compound & space group & functional & unit cell dimension a [angstrom] & length of lattice vector b [angstrom] & unit cell dimension c [angstrom] \\
\hline
Li₃Cs₂Br₅ & Cm & HSE06 & 15.78 & 13.18 & 10.16 \\